DFT results

Within r²SCAN, terbium vanadate in I4₁/amd is found to have an E_form of -3.31 eV/atom.
Within r2SCAN+D4, BiSbOS₂ in P4/nmm is found to have a mass density of 6.55 g/cc.
Within r²SCAN, niobium vanadium silicide (Nb₄VSi₃) in I4/mcm is found to have an average surface energy of the equilibrium crystal shape of 2.56 J/m2, a percentage area of the main crystallographic form in the equilibrium habit of 46 %, a flatness of the Wulff construction of 1.01, an equilibrium crystal shape (ECS) elongation of 1, an equilibrium morphology sphericity of 0.97 and an energy of formation of a 5 nm nanocrystal of -0.431 eV/atom.
Measurements on BiFeO3 (rhombohedral R3c) find a density of 8.33 g/cm³ (powder, X-ray density, XRD Rietveld). BiFeO3 in R-3 was studied in r2SCAN+U, where its mass density equals 6.66 g/cc and its decomposition energy (negative if stable) equals 72 meV atom⁻¹.
Within r2SCAN+rVV10, averaged at 300 K, Al₂Ag₂SeS₃ in C2 is found to have an avg. mh* of 1.79 mₑ.
Within r²SCAN, FeIr₃ intermetallic in I4/mmm is found to have a mean atomic volume of 13.8 A^3/atom.
Within r²SCAN, Sc₅AsS₄ in Immm is found to have a mass density of 3.89 g/cc, a decomposition energy (negative if stable) of 13 meV atom⁻¹, a cohesion energy of 5.49 eV/atom and a D(EF) of 0.48 per eV per atom.
Within r²SCAN, tantalum chromium carbide (Ta₂Cr₂C₃) in R3̄m is found to have a mass density of 10.63 g/cc, a decomposition energy (negative if stable) of 29 meV atom⁻¹, a cohesion energy of 6.90 eV/atom and a D(EF) of 0.24 per eV per atom.